Compound, Symmetry, System, Functional, Remark, Result
intermetallic NbRu3, "P63/mmc, no. 194", on the lattice of VRu3, HSE06, -, lowest optical phonon frequency at Γ (imaginary shown as negative) 66.09 1/cm
InAl2PAs2, "I-4m2, no. 119", -, PBEsol, -, lowest optical phonon frequency at Γ (imaginary shown as negative) 62.18 1/cm
Zr3MoS4Se2Te2, "P1, no. 1", -, r2SCAN+D3(BJ), -, density of states within about 0.4 eV of the Fermi energy 0.305 states/eV per atom; spin polarization P close to the Fermi level 30.53 %; largest local magnetic moment (spin contribution) 1.222 μB; mixing energy relative to Mo2S2SeTe and Zr2S2SeTe in the Cm structure 53.58 meV per atom
AlB2-type ZrB2, P6/mmm, -, MACE-MPA-0 (machine-learned potential), without LO-TO splitting, highest-frequency Γ mode without LO–TO splitting 713 1/cm